Simulation summary

GGA-PBEsol run on CoMnO2 [P-3m1] finished: net magnetization = 1.06 μB per atom